Calculated properties

free-standing (001) slab of polar orthorhombic (Pca21) Hf₀.₅Zr₀.₅O₂ with 6 cation layers, polar axis along c, alternating Hf/Zr layers, uptake of 1 H₂O per 26 Å² on each face, face polarity labels taken from the as-cut slab by r2SCAN+rVV10 (remark: not checked against measurements; the film left that phase as it relaxed, and what it became depends on the search) => excess energy per surface area (mean of both faces, relative to the crystal and free H2O at 0 K) 0.649 J/m²
free-standing (011) slab of polar orthorhombic (Pca21) ZrO₂ with 8 cation layers, bulk polarization along c, pristine surfaces by PBEsol on r2SCAN+rVV10 geometries (remark: not checked against measurements; includes the effect of the field from its faces' net charge; it may have no barrier to the lower form; only metastable) => excess energy per surface area (mean of both faces, relative to the crystal) 1.573 J/m², energy relative to the bulk monoclinic (P21/c) phase 516.7 meV per cation